{"compound": "Rh4TiZr3", "space_group": "P4/mmm", "method": "TM", "computed band-gap energy [eV]": 0.00}